First-principles data

At the r2SCAN level, interstitially incorporated Ir in amorphous AlN (q = +3, ensemble mean over amorphous models, lowest-energy site in each) (remark: a learned potential made the glass; charge or spin leaves the guest in some cells) shows a Bader effective charge of Ir, positive for electron loss of 0.38 e and a total spin magnetic moment of 0.7 μB.
At the r2SCAN+rVV10 level, the band of the Si-O stretch of O bonded to La and Si (the higher in wavenumber of 2 such; one mode per cell) at the reacting site after the step La-O-H* + Hf(NMe2)4 → La-O-Hf(NMe2)3* + HNMe2 (earlier: LaCp3 binds at O-H and loses Cp as CpH, then H2O replaces the grafted group's Cp with OH, releasing CpH (twice)) on hydroxylated α-cristobalite SiO$_{2}$(101) (single silanols, 4.9 OH/nm²) (computational cell 1.6 nm² in area) (remark: not checked against measurements; other bonds also changed, which the equation doesn't show; the product may have lower forms) shows an absolute IR intensity A per cell (E-field perpendicular to the surface) of 210 km/mol.
At the r2SCAN+rVV10 level, the removal of one surface atom as Au(g) on H-covered Au(100) at a coverage of 11.9 H atoms/nm², starting from the clean surface (periodic surface cell, 1.34 nm² in area) (remark: not checked against measurements; an upper bound) shows an energy cost of removal at the easiest site found, with any ligands abstracted from the surface of 4.61 eV.
At the LAK ΔSCF on r2SCAN geometries level, an O atom (neighbours Ga at 1.89 Å (which has 5 O), Ga at 1.93 Å (5 O), Zn at 1.95 Å (4 O), Zn at 2.38 Å (4 O); 3.98 Å from the defect) at an O vacancy holding two H (charge 0; as two H on metals; the missing O was bonded to 2 Ga and 1 Zn; nearest metals Zn at 1.7 Å, Ga at 2.3 Å, Ga at 2.3 Å, Zn at 3.4 Å and Ga at 3.4 Å) in amorphous gallium zinc oxide with an atomic Ga:Zn ratio of 1:2 (remark: not checked against measurements; a learned potential made the glass) shows an E$_{B}$(O 1s) − ⟨E$_{B}$(O 1s, defect-free film)⟩ of 0.14 eV.
At the DD-PBE0 on HSE06 geometries level, N on O's site next to N on O's site in hexagonal La2O3 in P-3m1 (charge +3, spin 1/2, on the O site with 4 La at a mean 2.39 Å and the O site with 4 La at a mean 2.39 Å, about Ci symmetry, nucleus: La with 6 O at 2.34 to 2.71 Å and 1 N at 2.98 Å, 2.98 Å from the atom with the most spin, mean of 2 alike) shows a Voronoi spin population of the atom of 0.000 electrons.
According to r2SCAN with HSE06 band edges, a Mn$_{i}$ center in B$_{4}$C in Cm (remark: a lower state may be missing) has a q$_{max}$ (stable charge states) of 2 e and a minimum stable charge state of -2 e.
According to r2SCAN on r2SCAN+rVV10 geometries, a substrate-free film of 6 cation layers cut parallel to (10-10) from a wurtzite-type ZnO crystal (P63mc) (2×1 cell, bare, 1 Ca_Zn per 34 Å² cell, dopants in the second cation layer) (remark: not checked against measurements) has a solution energy (taking up rock-salt CaO and giving off wurtzite ZnO) of 0.556 eV per Ca and a change in vacuum-level discontinuity on dopant incorporation (surface near the dopants minus remote surface) of 0.22 eV.
At the DD-r2SCAN level, a N$_{O}$ center in HfZrO$_{4}$ in Pc (O position, neighbour shell 2 Hf + 1 Zr averaging 2.11 Å, spin moment 1 μB at q = +2, 0 μB at q = +1, metastable at q = +1) (remark: such values missed their lab check) shows a vertical optical emission energy, conduction band to defect, charge +2 before capture of 2.51 eV and a vertical photoionization energy for electron emission from charge state +1 of 5.06 eV.
According to harmonic transition-state theory on RPBE//rev-vdW-DF2, Hf(NH$_{2}$)I$_{3}$* dissociation to Hf(NH$_{2}$)I$_{2}$* + I* on the HfN(100) surface exposing both Hf and N has a log10 k$_{f}$(200 °C) in s⁻¹ of 6.9, a log10 k$_{f}$(300 °C) in s⁻¹ of 7.9, a log10 k$_{f}$(400 °C) in s⁻¹ of 8.6 and a 300 °C reverse rate constant per site at unit coverages, log10(k/s⁻¹) of 9.7.
At the harmonic transition-state theory on optB88-vdW//rev-vdW-DF2 level, the reaction Si$_{3}$H$_{8}$* → SiH$_{3}$SiHSiH$_{3}$* + H* on Si-terminated tetragonal WSi$_{2}$(112) precovered with 9.6 CO per nm² (slab area 1.24 × 10⁻¹⁴ cm² per cell) (remark: the same calculation in rev-vdW-DF2 missed its lab check on clean surfaces' barriers; the surface itself rearranges; the layer rearranges into a lower form than its reference; the layer has a lower arrangement that the search missed; counts from the reactant's rearranged layer; the top may be too high, as its layer is in a higher form than the reactant's; the search may have missed a lower arrangement of the layer; may include a further rebuilding of the surface; the layer is metastable) shows a log10 k$_{f}$(200 °C) in s⁻¹ of -11.1, a log10 k$_{f}$(300 °C) in s⁻¹ of -7.1 and a log10 k$_{f}$(400 °C) in s⁻¹ of -4.3.
According to PBEsol, the band of the bend of CH bonded to two C and two Mo (the 7th highest in wavenumber of 7 such; 3 modes per cell) at the reacting site before the step C5H5* + H* → CpH (earlier: CpH dissociates at a bond to H) on clean (110) surface of molybdenum (computational cell 1.1 nm² in area) (remark: not checked against measurements) has an absolute IR intensity A per cell (E-field perpendicular to the surface) of 5.8 km/mol.
At the r2SCAN-D4//ωB97X-D3(BJ) level, the gas-phase oxidative addition IrCp + CH3OH → IrH(CH3O)Cp (remark: the same calculation in ωB97M-V missed its lab check on transition metals' reaction enthalpies; strong spin-orbit coupling is left out) shows an enthalpy of reaction at 298 K of -291.3 kJ mol⁻¹.
According to PBEsol ΔSCF on r2SCAN+rVV10 geometries, an N atom (bonded to 2 C and Zr; one of 2 alike) of intact adsorbed Zr(NMe2)4 on clean monoclinic HfO$_{2}$(-111) slab (θ = 0.76 nm⁻²) (remark: its lab check passed, but had no case like this) has an E$_{B}$(N 1s) (adsorbate-free surface E$_{vac}$ = 0, calibrated to one experimental line) of 402.64 eV.
At the r2SCAN+rVV10 level, Li and Ta co-doped wurtzite GaN (4.17% and 4.17% of cation sites, respectively) (fully relaxed, single Ga$_{44}$Li$_{2}$Ta$_{2}$N$_{48}$ SQS) shows a mean in-plane Born effective charge of N (plane normal to c) of -2.63 e and a mean Z*$_{zz}$ of N (z ∥ c) of -2.79 e.
At the r2SCAN+rVV10 level, the reaction GeH3Cl(g) → GeH3* + Cl* (dissociative adsorption) at the two atoms of one dimer (bare Ge and bare Ge) on otherwise hydrogen-terminated Ge(001) 2x1 surface (slab model with a 2.56 nm² lateral cell) (remark: this method missed its lab check on barriers) shows an activation barrier from the adsorbed state of 0.45 eV, a transition-state energy relative to the separated reactants of -0.18 eV, an activation energy for the back reaction of 1.85 eV and an effective energy barrier (largest climb from any state to any later state on the path) of 0.45 eV.
At the PBEsol level, the band of the Ru-C stretch of CH bonded to two C and Ru (one mode per cell) at the reacting site after the step RuCp2 → C10H9Ru* + H* (RuCp2 dissociates at a C-H bond of a ring) on bare Ru(0001) (1.0 nm² cell) (remark: such values missed their lab check in r2SCAN+rVV10; the product may have lower forms) shows a vibrational frequency in the harmonic approximation of 386 cm-1.
At the ωB97X-D3(BJ) level, the product complex of the gas-phase abstraction NbH3Cp2 + O → NbH2Cp2 + OH (total spin 1) shows a niobium–hydrogen distance for the bond that the reaction cleaves of 2.79 Å, a Mayer bond order of the Nb–H bond broken in the reaction of 0.07, an O-H internuclear distance for the bond formed in going from reactants to products of 0.99 Å and a Mayer bond order of the O–H bond formed in the reaction of 0.91.
According to r2SCAN with semicore states, a Zn atom (bonded to 4 O at 1.92 to 2.05 Å) in non-crystalline InGaZnO$_{4}$ formed by cooling at 3 kelvin per picosecond (quenched sample no. 6, free of defects) (remark: such values missed their lab check; a learned potential made the glass) has a ⁶⁷Zn quadrupolar coupling constant C_Q of 38.2 MHz.
At the RPBE//rev-vdW-DF2 level, CH$_{3}$O adsorbed on the Rh(211) surface with 1.7 preadsorbed Cp ligands per nm² (slab area 1.78 × 10⁻¹⁴ cm² per cell) (remark: the same calculation in rev-vdW-DF2 missed its lab check on clean surfaces; the search may have missed a lower arrangement of the layer) shows a formation energy referenced to gas-phase CH$_{4}$, H$_{2}$O and H$_{2}$ of 1.22 eV.
According to r2SCAN, near-interface N_O in an a-Al$_{2}$O$_{3}$/a-InGaZn$_{4}$O$_{7}$ stack (mixed Al/Ga/Zn coordination (1/2/1), 1.0 Å inside a-InGaZn$_{4}$O$_{7}$ from interface 1) (remark: one site in one model; a metastable level in HSE06; the glass itself may hold the carrier; includes a wider rearrangement of the stack; the same calculation in HSE06 missed its lab check) has a (+3/+2) charge transition level above the VBM of amorphous InGaZn$_{4}$O$_{7}$ of 0.16 eV, a (+2/+1) charge transition level above the VBM of amorphous InGaZn$_{4}$O$_{7}$ of 0.72 eV, a (+2/0) charge transition level above the VBM of amorphous InGaZn$_{4}$O$_{7}$ of 0.37 eV and a (+1/0) charge transition level above the VBM of amorphous InGaZn$_{4}$O$_{7}$ of 0.02 eV.
According to harmonic transition-state theory on r2SCAN+rVV10//rev-vdW-DF2, the reaction SiH$_{2}$I$_{2}$* → SiHI$_{2}$* + H* on Si-terminated tetragonal MoSi$_{2}$(112) precovered with 4.0 N(CH$_{3}$)$_{2}$ per nm² (slab area 1.24 × 10⁻¹⁴ cm² per cell) (remark: the same calculation in rev-vdW-DF2 missed its lab check on clean surfaces' barriers) has a log10 k$_{f}$(200 °C) in s⁻¹ of 2.1, a log10 k$_{f}$(300 °C) in s⁻¹ of 3.8, a log10 k$_{f}$(400 °C) in s⁻¹ of 5.0 and a log10 of the reactive sticking coefficient at 300 °C, neglecting site blocking by the layer of -9.6.
According to r2SCAN, one fluorine atom introduced into the amorphous Ta$_{50}$C$_{25}$N$_{25}$ structure (in one cell, at the highest saddle of the easiest endless path, with nearby atoms Ta 2.10, Ta 2.16, N 2.23, N 2.25, Ta 2.40, Ta 2.57 Å away) (remark: a learned potential made the glass) has a Bader charge Q$_{B}$ of fluorine of -0.81 e, an approximate partial volume of F of 12.9 Å³ and a maximum host-atom displacement (N atom) of 0.53 Å.
According to B2GP-PLYP-D3(BJ)//ωB97X-D3(BJ), the gas-phase dissociative ionization e⁻ + SbH2(NHtBu) → SbH2⁺ + NHtBu + 2 e⁻ (remark: not checked against measurements) has a 0 K thermochemical limit for the reaction of 10.96 eV.
According to B3LYP-D4/C-PCM, the second saddle point along the reaction path for Mo–O bond rupture by H$_{3}$PO$_{4}$ in water-solvated MoO$_{2}$(OH)-OMoO$_{2}$OH (cluster model for MoO$_{3}$) (3 further explicit waters, etchant at 1 mol/L, a path on which the metal first binds the new group; at this point: Mo-O breaks) has an imaginary-mode frequency ν$_{i}$ (magnitude) of 72 cm-1.